First-principles data

Sr2Al3 (space group #63) was studied in BLYP, where its density of states N(E) averaged over approximately E_F ± 0.4 eV equals 0.654 states/eV per atom.